Compound & System & Method & Carbon 2p content of the orbital vacated by vertical electron removal [%] & Chlorine 3p content of the orbital vacated by vertical electron removal [%] & √⟨r²⟩ of the orbital emptied upon vertical ionization [Å] \\
\hline
gaseous WOCl4(py) & name: tetrachlorooxo(pyridine)tungsten & ωB97M-V//ωB97X-D3(BJ) & 91 & 6 & 2.0 \\